First-principles data

According to DFT (PBEsol), AlGa<sub>4</sub>N<sub>5</sub> (I-4, #82) has a formation energy of -0.80 eV/atom.
At the DFT (PBEsol) level, the (11-20) surface of RhF3 (R-3c) (9.8 Å film) shows an ionization potential of 6.93 eV.
At the DFT (r2SCAN) level, the Ti<sub>Al</sub><sup>0</sup> defect (next to 8 Al, 2 Ti and 2 W) in Al<sub>6</sub>WTi (C2/m, #12) (24 atoms/cell) shows a density of states within about 0.4 eV of the Fermi level of 0.297 states/eV per atom.
At the MACE-MPA-0 (machine-learned potential) level, Ni3CuAl4 (R-3m) shows a shear modulus (Hill average) of 59.81 GPa, a Young's modulus (Hill average) of 159.6 GPa, an elastic constant C11 of 276.1 GPa, an elastic constant C12 of 117.7 GPa, an elastic constant C13 of 88.70 GPa and an elastic constant C33 of 304.6 GPa.